CrInBr3 (No. 14) | r2SCAN+U+rVV10 | calculated smallest direct gap: 1.41 eV
Ga2Au2MgLa (No. 164) | DFT-r2SCAN | hyperbolic window width: 0.00 eV | average interband contribution to Im(ε) in the 800–2500 nm range: 29
Ag5Zn2 (C2/c) | DFT-r2SCAN | lightness in the CIE L*a*b* color space: 96 | a* value: -1 | b* coordinate in CIELAB colour space: 7 | C* value in CIELAB color space: 7
NaK4F5 (No. 166) | r2SCAN + spin-orbit coupling | spin splitting ΔE_VB: 0.00 meV | valence-band spin-splitting strength α_v: 0.00 eV Å | spin-orbit-induced spin splitting in the conduction band: 0.00 meV | coefficient α of the linear-in-k spin splitting in the conduction band: 0.00 eV Å
CdMgSrBr6 (No. 163) | r2SCAN+rVV10 | average Bader volume per Sr atom: 19.9 Å³ | average Bader volume per Mg atom: 5.9 Å³ | average Bader volume per Cd atom: 16.8 Å³ | average Bader volume per Br atom: 38.5 Å³
SnMnTi (No. 194) | DFT-r2SCAN | real part of the dielectric function at 633 nm: 4.6 | imaginary part of the relative permittivity at 633 nm: 17
K3Pb2TaS6 (C2/m) | r2SCAN+rVV10 | ΔE(VB1–VB2): 1.01 eV
NiCu2Se4 (No. 2) | DFT-r2SCAN | saturation magnetic polarisation J_s: 0.055 T | spin polarization at the Fermi level: 16 %